Simulation summary

Task: estimate the RPBE + a Boltzmann size-effect model result for LiPd2Sn (space group Fm-3m, no. 225) (grain-boundary-free, perfectly rough surfaces (p = 0), orientationally averaged) (remark: not checked against measurements; its bulk resistivity comes from a calculation that missed its lab check; the lattice has imaginary phonons at 295 K in one or more functionals).
Answer: resistivity of a 5 nm wide square wire at 295 K 27.8 μΩ-cm, resistivity of a 10 nm wide square wire at 295 K 19.1 μΩ-cm, resistivity of a 20 nm wide square wire at 295 K 14.6 μΩ-cm and resistivity of a 50 nm wide square wire at 295 K 11.9 μΩ-cm

Task: estimate the RPBE//r2SCAN+rVV10 result for the reaction GeH2* → Ge* + H2(g) (elimination from an adsorbed fragment; the group's H leaves with one of its own H atoms) bridging neighbouring atoms of two dimers in one row (Si and Si) on Si(001) 2×1 surface without co-adsorbates (lateral cell area of 2.36 nm²) (remark: not checked against measurements; a state with two lone dangling bonds may have a lower, spin-polarized form).
Answer: forward reaction barrier, Ea,fwd 1.64 eV and activation energy of the reverse reaction starting from the adsorbed products 0.62 eV

Q: What does r2SCAN+rVV10 give for Hf0.5Zr0.5O2 with the monoclinic P21/c structure and dual cation substitution by Y (12.5%) and W (6.25%) (zero stress, one Hf13Zr13Y4W2O64 special quasirandom structure (SQS))?
A: The mean net Bader charge of Y is 2.24 e, the mean net Bader charge of Hf is 2.72 e, the mean net Bader charge of Zr is 2.68 e, the mean net Bader charge of W is 3.13 e and the mean net Bader charge of O is -1.33 e.

Q: What does scalar-relativistic MP2 give for an isolated pair of neutral Rh and Ir atoms (lowest electronic state found, relative to the separate atoms) (remark: not checked against measurements)?
A: The interaction energy at a separation of 0.4 Å is 7812.0 eV and the interaction energy at a separation of 1 Å is 245.0 eV.

Task: estimate the PBEsol on r2SCAN+rVV10 geometries result for a free-standing (101) film of 6 cation layers cut from tetragonal (P42/nmc) HfO2 (indexed on a 3.6 × 3.6 × 5.2 Å cell, 1×2 cell, bare, doped with 2 La for Hf and 1 O vacancy per 89 Å² cell, dopants in the middle layers) (remark: not checked against measurements; the doped film is only metastable).
Answer: La doping energy ΔE with uptake of La2O3 (hexagonal) and release of HfO2 (monoclinic) 0.03 eV per La and magnitude of the dopant-induced change in the vacuum potential step across the slab 0.10 eV

Task: estimate the hybrid DFT (HSE06) result for the Si_{Te} defect in cubic ZnTe.
Answer: no-phonon line energy for electron trapping by the defect in charge state -1 1.19 eV, Franck–Condon relaxation energy on electron trapping by the -1 charge state 0.32 eV, mean phonon energy of the q → q − 1 electron-capture transition with q = -1 27 meV, lower bound on the HR factor for electron capture at charge -1 11.9, classical electron capture barrier for charge state -1 0.60 eV and luminescence band maximum for radiative capture of an electron by the defect with charge -1 0.87 eV

Task: estimate the DFT (r2SCAN) result for the Cr_{i} defect in InAl7N8 (space group Cm, no. 8) (alloy with ordered site occupancies) (remark: a lower state may be missing).
Answer: unpaired electron count at charge +3 3, unpaired electron count at charge 0 0.0 and μ_Cr in the PAW sphere at defect charge state q = +3 2.47 Bohr magnetons

Q: What does B2GP-PLYP-D3(BJ)//ωB97X-D3(BJ) give for the gas-phase dissociative electron attachment e⁻ + CF3CF=CHF → CHF=CF + CF3⁻ (parent molecule: (Z)-1,2,3,3,3-pentafluoropropene) (remark: not checked against measurements)?
A: The 0 K thermochemical threshold energy is 2.97 eV.

Q: What does r2SCAN+rVV10 give for AlN (wurtzite), Zn content 16.7% and Hf content 16.7% of cation sites (zero stress, one Al32Zn8Hf8N48 special quasirandom structure (SQS))?
A: The ECN of Al is 3.9, the mean bond length at Al sites is 1.898 Å, the ECN of Zn is 3.9, the mean bond length at Zn sites is 2.036 Å, the ECN of Hf is 4.0 and the mean bond length at Hf sites is 2.043 Å.

Q: What does ωB97X-D3(BJ) give for gaseous GaH3(CO)⁺ (doublet, cation of: carbonyltrihydridogallium)?
A: The max. Hirshfeld spin on any one H atom is 0.32 and the integrated spin density on the CO ligand (Hirshfeld partitioning) is 0.02.

Q: What does r2SCAN+rVV10 give for the etch step (*O)3Si(NH2) + H2O(g) → (*O)2Si(NH2)(OH) + *OH (H2O breaking the Si-O back bond) on (101) surface of α-cristobalite SiO2 with a single-silanol density of 4.9 nm⁻² (1.63 nm² slab model)?
A: The change in outward dipole moment per cell from the initial surface to the adsorbed products is -0.03 e Å.

Task: estimate the DFT (r2SCAN) result for InP (F-43m) at 6.25% Cd occupancy of the In site (1.2×10²¹ Cd atoms per cm³) (host at its undoped r2SCAN+rVV10 lattice constants, with regularly spaced neutral dopants) (remark: not checked against measurements).
Answer: ⟨Δa/a⟩ expected on full cell relaxation -0.061 %, fractional lattice constant change divided by dopant number density -0.50 Å3 and calculated bandgap shift caused solely by the dopants' lattice strain 0.011 eV

Task: estimate the r2SCAN ΔSCF on r2SCAN+rVV10 geometries result for a C atom (in C4F4; bonded to F and C, and to O of the surface) of reacted hexafluorobutadiene (split into C4F4 (on O and Zr) and 2 × F (on Zr)) on clean (-111) face of ZrO2 in the monoclinic phase (surface coverage 0.75 nm⁻²) (remark: not checked against measurements; other products may be lower).
Answer: initial-state C 1s binding energy shift with respect to C bound to 2 F and another C in gaseous C4F6 0.67 eV

Task: estimate the PBEsol on HSE06 geometries result for the V_{Ge} defect in zincblende SiGe (an ordered alloy, charge -2, spin 1, about D2d symmetry, nucleus: Ge with 4 Si at 2.40 to 2.41 Å, 6.26 Å from the atom with the most spin, mean of 8 alike) (remark: a lower, rearranged state exists; the state is in doubt; the isotropic part lacks core polarization).
Answer: isotropic component of the germanium-73 hyperfine tensor -1.10 MHz and uniaxial part (A∥ − A_iso)/2 of the Ge-73 hyperfine tensor -0.19 MHz

Q: What does RPBE on r2SCAN+rVV10 geometries give for one Pt atom adsorbed on 6% biaxially tensile-strained free-standing pristine monolayer h-BN (remark: not checked against measurements)?
A: The Eb for penetration through the sheet, from the landing site is 3.96 eV.

Task: estimate the DFT (r2SCAN) result for an In atom (bonded to 6 O; 3.61 Å from the defect) at an O vacancy holding one H (charge +1; as H on metal; the missing O was bonded to 2 In, 1 Ga and 1 Zn; nearest metals In at 2.1 Å, Ga at 2.1 Å, In at 2.2 Å, Zn at 2.4 Å and Zn at 3.4 Å) in amorphous indium gallium zinc oxide with an atomic ratio of In:Ga:Zn = 4:1:1 (remark: such values missed their lab check, which had only other elements; a learned potential made the glass).
Answer: ¹¹⁵In nuclear quadrupole coupling constant (C_Q) -270 MHz and electric field gradient asymmetry parameter 0.18

Q: What does scalar-relativistic CCSD(T) give for the isolated neutral In–Bi diatomic system (collision: head-on, energy: CM frame, electronic state: lowest found) (remark: not checked against measurements; lacks spin-orbit coupling, which matters here)?
A: The distance of closest approach r0 at E = 1 eV is 2.193 Å, the distance of closest approach r0 at E = 3 eV is 2.046 Å, the distance of closest approach r0 at E = 10 eV is 1.815 Å, the distance of closest approach r0 at E = 30 eV is 1.568 Å and the distance of closest approach r0 at E = 100 eV is 1.288 Å.

Q: What does one-shot HSE06 on r2SCAN+rVV10 orbitals and geometries give for a freestanding Hf0.5Zr0.5O2 membrane with (-101) faces and 8 cation layers, derived from the monoclinic P21/c polymorph (alternating planes of hafnium and zirconium, uptake of 3 HCl per 35 Å² cell on each face) (remark: this method missed its lab check; sensitive to the arrangement of H; the k-mesh can miss a band edge)?
A: The depth of the bulk valence band maximum below the average of the two surface vacuum levels is 9.18 eV.

Q: What does DFT-PBEsol give for wurtzite AlN with Hf on 4.17% of the cation sites and C on 4.17% of the anion sites (cell and ions relaxed to zero stress, one Al46Hf2C2N46 SQS cell, single ferroelectric domain) (remark: not checked against measurements)?
A: The elastic stiffness C11 is 364 GPa, the elastic stiffness C12 is 142 GPa, the elastic stiffness C13 is 109 GPa, the elastic stiffness C33 is 324 GPa and the elastic stiffness C44 is 111 GPa.

Q: What does DFT (r2SCAN) give for a regular Si-O bond near the interface of HfO2/SiO2 on Si0.75Ge0.25(001) strained to Si (0.5 Å into the amorphous SiO2 from interface 1, the upper (001) face of Si0.75Ge0.25 against SiO2, total charge 0, reaction: Si-O + H2 → Si-H + H-O) (remark: one path at one site in one model; may include a change elsewhere in the stack; not checked against measurements)?
A: The saddle-point energy relative to the neutral site and H2 at infinite separation is 2.03 eV and the final-state energy on the reaction path, measured from the unreacted neutral site and isolated H2 is 1.13 eV.

Task: estimate the PBEsol + Kubo-Greenwood result for chemical (antisite) disorder in Mo3Si (space group Pm-3n, no. 223) (S_LRO = 0.89, versus 1 for the ordered crystal and 0 for random site occupancy, static ions, orientational average) (remark: not checked against measurements).
Answer: ρ_res 68.7 μΩ-cm

Q: What does LC-ωPBE-D3(BJ)/SMD//B3LYP-D4 give for HBr-induced splitting of Hf(OH)3-OHf(OH)3 (HfO2 model cluster) at its Hf–O bond under aqueous conditions (pathway with the new ligand coordinating to the metal first, 3 additional explicit waters, preformed etchant complex at 1 mol/L) (remark: this method missed its lab check; the metal has fewer neighbors than in many solids, so may react far more easily than its film; the metal may hold too few waters; ωB97M-V's barriers on metals are below measured ones; forms with a further bridge, which can be much lower, were left out)?
A: The Gibbs free energy barrier at 25 °C (largest rise from the reactants or any preceding minimum) is 57.7 kJ mol⁻¹ and the log10(k_Eyring/s⁻¹) per bond at 25 °C with 1 mol/L pre-associated etchant is 2.7.

Q: What does B3LYP-D4/C-PCM with no outer waters give for aqueous [Ba(C2H4O7P2)(H2O)6]²⁻ (distorted capped square antiprismatic, singlet, ligand bound by 3 phosphoryl O, protonated at alcohol O; ligand, in any protonation state: 1-hydroxyethane-1,1-diphosphonate)?
A: The shortest bond length from Ba to the ligand's phosphoryl O is 2.670 Å, the longest bond length from Ba to the ligand's phosphoryl O is 2.970 Å, the d_min(Ba–OH2) is 2.850 Å and the max. barium–water bond length r(Ba–Ow) is 2.945 Å.

Q: What does PBEsol ΔSCF on r2SCAN+rVV10 geometries give for a surface Ru atom (bonded to 4 H and 9 Ru; 0.1 Å above the adsorbate-free surface's top heavy atom) beside adsorbed atomic H on Ru(0001) surface with a monolayer of hydrogen adsorbed at fcc hollow sites (surface coverage 0.99 nm⁻²)?
A: The binding energy Eb of the ruthenium 3d5/2 level with respect to the Fermi energy after calibration to one experimental line is 279.93 eV and the ΔEB(Ru 3d5/2) relative to the substrate line is -0.07 eV.